Simulation summary

According to PET-MAD-S 1.6 (machine-learned potential), the Ru_Ga⁰ defect (11-fold site) in Ga5RuHf (#123) (pure-element reservoirs, 28-atom supercell) has a formation energy of 0.65 eV.
At the DFT-r2SCAN level, the (0001) surface plane of Fe6MgGe4 (#166) (13.0 Å thick film) shows a density of states within about 0.2 eV of the Fermi level of 0.434 states/eV per atom, a spin polarisation near the Fermi level of -15.72 % and a largest spin moment on one atom of 2.831 μB.
At the DFT-r2SCAN level, the (10-10) surface of Sc3Pt2 (P-3m1) (15.7 Å film) shows a surface energy of 1.82 J/m².
At the DFT-HSE06 level, the (100) surface plane of AlZnNO (#29) (13.7 Å thick film) shows an electron affinity of 3.16 eV.
At the DFT-r2SCAN level, the (100) surface plane of Au2CoLa5 (#55) (9.0 Å thick film) shows a work function of 2.63 eV.
At the DFT-HSE06 level, vanadium at the Sn position in SnAl2O5 (#63) (1-in-6 replacement) (remark: doubtful) shows a calculated widest gap near the Fermi level of 3.141 eV.
According to r²SCAN+SOC, Sc2Y3 (#166) has a density of states within about 0.2 eV of the Fermi level of 1.610 states/eV per atom.
At the HSE12s level, the (10-10) surface plane of AlIn2La6 (#189) (21.9 Å thick film) (remark: doubtful: it includes the strain energy of another functional's geometry) shows a surface energy of 0.87 J/m².